With PBEsol, we obtain for RhPdZnGa(110) surface (F$\bar{4}$3m) (12.7 Å slab) a density of states within about 0.2 eV of the Fermi energy of 0.339 states/eV per atom.

With PBEsol, we obtain for V$_{4}$Cr$_{5}$(110) surface (I4/mmm) (12.2 Å slab) a density of states within about 0.2 eV of the Fermi energy of 0.897 states/eV per atom.

Calculations on Ti$_{6}$Ni$_{7}$(10$\bar{1}$1) surface (R$\bar{3}$m) (8.1 Å slab) with r2SCAN+rVV10 yield a density of states within about 0.2 eV of the Fermi energy of 1.079 states/eV per atom, a spin polarization ratio near the Fermi energy of 10.65 % and a largest atomic spin magnetic moment of 0.921 Bohr magnetons.

Calculations on TaNi$_{4}$P$_{2}$(001) surface (P4$_{2}$/mnm) (5.2 Å slab) with PBEsol yield a density of states within about 0.2 eV of the Fermi energy of 0.908 states/eV per atom.

Calculations on a (110)-oriented slab of IrCo$_{2}$Al (around 7 angstroms thick, outermost aluminum swapped out for silver) with LDA yield a density of states within about 0.2 eV of the Fermi energy of 1.405 states/eV per atom, a spin polarization ratio near the Fermi energy of -22.88 % and a largest atomic spin magnetic moment of 1.051 Bohr magnetons.

Calculations on Zr2NbPd (P4/mmm) with r2SCAN yield a density of states within about 0.2 eV of the Fermi energy of 0.775 states/eV per atom and a mean carrier speed at the Fermi energy of 3.897 10⁵ m/s.

With r2SCAN, we obtain for NbIr (P2$_{1}$/m) a density of states within about 0.2 eV of the Fermi energy of 0.626 states/eV per atom and a mean carrier speed at the Fermi energy of 5.177 10⁵ m/s.

With LDA, we obtain for the (101) surface of IrO2 (P42/mnm) (12.9 Å film) a density of states within about 0.2 eV of the Fermi energy of 0.555 states/eV per atom.

Calculations on SrPdP(11$\bar{2}$0) surface (P6$_{3}$/mmc) (6.1 Å slab) with HSE06 yield a density of states within about 0.2 eV of the Fermi energy of 0.427 states/eV per atom.

Calculations on VMo(311) surface (Fd$\bar{3}$m) (11.0 Å slab) with LDA yield a density of states within about 0.2 eV of the Fermi energy of 0.988 states/eV per atom.

With r2SCAN, we obtain for dinickel boride (Ni$_{2}$B) (Fm$\bar{3}$m) a density of states within about 0.2 eV of the Fermi energy of 0.392 states/eV per atom and a mean carrier speed at the Fermi energy of 5.383 10⁵ m/s.

With LDA, we obtain for InSnSb(11$\bar{2}$0) surface (P6$_{3}$mc) (4.2 Å slab) (remark: doubtful) a density of states within about 0.2 eV of the Fermi energy of 0.444 states/eV per atom.

Calculations on ZnAl$_{3}$(110) surface (P4/mmm) (8.0 Å slab) with rMS-RPBEl yield a density of states within about 0.2 eV of the Fermi energy of 0.428 states/eV per atom.

Calculations on a (0001)-oriented slab of aluminium (Al) (around 14 angstroms thick, outermost aluminum swapped out for titanium) with r2SCAN yield a density of states within about 0.2 eV of the Fermi energy of 0.731 states/eV per atom, a spin polarization ratio near the Fermi energy of 5.89 % and a largest atomic spin magnetic moment of 1.047 Bohr magnetons.

With r2SCAN, we obtain for MgLa$_{2}$N$_{2}$(101) surface (I4/mmm) (10.8 Å slab) a density of states within about 0.2 eV of the Fermi energy of 0.483 states/eV per atom.

Calculations on LaNi$_{2}$Ga (R$\bar{3}$m) with MS-B86bl yield a density of states within about 0.2 eV of the Fermi energy of 0.720 states/eV per atom and a mean carrier speed at the Fermi energy of 3.918 10⁵ m/s.